Y2PtAg3 [Pmm2, no. 25] by r2SCAN => interband ε2 at 0.5 eV 64, interband ε2 at 0.75 eV 48, interband ε2 at 1 eV 35, interband ε2 at 1.25 eV 24, interband ε2 at 1.5 eV 19, interband ε2 at 2 eV 11
U2SnN2 [I4/mmm, no. 139] by r2SCAN => interband ε2 at 3 eV 13, interband ε2 at 5 eV 7.0